CHGNet 0.3.0 (machine-learned potential) run on elpasolite K₂NaScF₆ finished: longitudinal speed of sound in a polycrystal = 4.648 km/s, transverse speed of sound in a polycrystal = 2.449 km/s, elastic Debye temperature = 324.0 K
GFN1-xTB (tight binding) run on hexagonal graphite (C), -1.2% (0001) biaxial strain finished: energy relative to the unstrained cell = 11.98 meV/atom, mean in-plane stress, positive in tension = -19.20 GPa
GW (G0W0 from PBE) run on antifluorite K₂Se finished: computed smallest direct gap = 3.927 eV
GW (G0W0 from PBE) run on AlBN₂ [R3m], -2% (112̄0) biaxial strain finished: computed smallest direct gap = 5.499 eV
PBEsol run on LiCu₂Al [Fm3̄m] finished: volume = 12.2 Å³/atom
PBEsol run on OsS₂ [P4₂/mnm] finished: lowest optical phonon at the zone centre (negative if imaginary) = 44.37 cm⁻¹
PBEsol run on ZrNbC₂ [P4/mmm], SL with (m, n) = (1, 1) finished: density = 7.326 g/cm³, mean distance to the nearest neighbour = 2.268 Å, lattice constant a = 3.225 Å, lattice constant c = 4.535 Å, mean distance from Zr to its 6 nearest neighbours = 2.276 Å, mean distance from Nb to its 6 nearest neighbours = 2.276 Å
PET-MAD-S 1.6 (machine-learned potential) run on MgZnO2 [R-3m], +1.5% biaxial strain in the (0001) plane finished: energy relative to the unstrained cell = 4.754 meV/atom, mean in-plane stress, positive in tension = 5.258 GPa